Within optB88-vdW, Li4AgBr5 (I4/mmm) is found to have a reciprocal of the direction-averaged inverse hole effective mass of 0.533 m0.

Within PBEsol, InCuO (Cmme) is found to have an enthalpy of formation of -0.45 eV per atom.

Within HSE06, Mg2SiO4 (magnesium orthosilicate) (Fd-3m) is found to have a calculated minimum direct band gap of 6.922 eV. In the lab, Mg2SiO4 (forsterite, Pnma) shows a band gap of 7.8 eV.

Within PET-OMat-S (machine-learned potential), FeCo3Ni3Ge (P4mm) (-2.4% strain applied along the [100] axis) is found to have an average volume per atom of 11.1 Å³/atom.

ordered CdTe0.25Se0.75 (P-43m) (lattice parameters set to Hg4TeSe3 values) was studied in PBEsol, where its ν_VRH equals 0.342, its longitudinal wave velocity of the polycrystalline aggregate equals 3.412 km s⁻¹, its transverse elastic wave velocity in the polycrystal equals 1.670 km s⁻¹ and its Debye temperature from elastic constants equals 179.0 K.

Within r2SCAN, TaNbAsP (Imm2) (+1.6% uniaxial strain along [010], other dimensions held) is found to have a density of electronic states g(E) within roughly 0.2 eV on either side of the Fermi level of 0.137 states/eV per atom, an energy difference ΔE with respect to the unstrained lattice of 4.103 meV atom⁻¹ and an axial stress under uniaxial loading (tensile positive) of 5.037 GPa.

Within PET-OMat-S (machine-learned potential), Sb4GaVO10 (Cm) (biaxial ε∥ = -0.8%, (001) plane) is found to have an average volume per atom of 15.2 Å³/atom.

Within PBEsol, ordered Sn0.5Si0.5O2 (Cmmm) is found to have a calculated minimum direct band gap of 2.154 eV.